Calculated properties

With HSE06-D3(BJ)//r²SCAN+rVV10, we obtain for the etch step (*O)3Si(OH) + HF(g) → (*O)2SiF(OH) + *OH (HF breaking the Si-O back bond, with a neighbouring group of the surface as the proton's relay) on α-cristobalite SiO2(101) with 4.9 single silanols per nm² (1.63 nm² cell) (remark: not checked against measurements) an E_ads of the reactant prior to reaction (more negative = stronger binding) of -0.67 eV, an energy of reaction, separated reactants to product of 0.28 eV and a minimum ΔE_rxn over the sites sampled (separated reactants → product) of -0.34 eV. With HSE06-D3(BJ)//r²SCAN+rVV10 with a ωB97M-V cluster correction, we obtain for the etch step (*Ge)(*GeH)(*Si)Si(OH) + H2O(g) → (*Ge)(*Si)Si(OH)2 + *GeH2 (H2O breaking the Si-Ge dimer bond) on (2×1)-reconstructed Si₀.₅Ge₀.₅(100) surface with each dimer atom terminated by one hydrogen atom (reactant geometry at Si: r(Si–O) = 1.66, r(Si–Si) = 2.36, r(Si–Ge) = 2.40 and 2.46 Å, scissile bond 2.46 Å, A_cell = 1.22 nm²) (remark: not checked against measurements; one random arrangement of the alloy) an E_ads = E(surface + reactant) − E(surface) − E(reactant) of -0.43 eV and a relative energy of the product (separated reactants = 0) of -1.12 eV.